Calculated properties

At the DFT (PBE) level, Pd4Ni3 (space group R-3m, #166) shows an electronic density of states near the Fermi level (within about 0.2 eV) of 1.557 states/eV per atom, a spin polarization P close to the Fermi level of -68.69 % and a maximum spin magnetic moment on a single atom of 0.882 μ_B.
According to PET-OMat-S (machine-learned potential), LiBeAs (space group P4/nmm, #129) (remark: without LO-TO splitting) has a highest-frequency Γ mode without LO–TO splitting of 553 cm^-1.
According to HSE06 hybrid DFT, NaSi2N3 (space group Cmc2_1, #36) (uniaxial [010] strain of -2.4%, laterally clamped) has a calculated bandgap energy of 5.95 eV.
At the DFT (PBEsol) level, Rb2InScSe4 (space group I-42m, #121) shows a harmonic mean of the directional hole effective masses of 1.566 m0, a Hill shear modulus of 12.41 GPa, a Hill Young's modulus E_H of 31.48 GPa, a C11 of 40.66 GPa and a C12 of 8.69 GPa.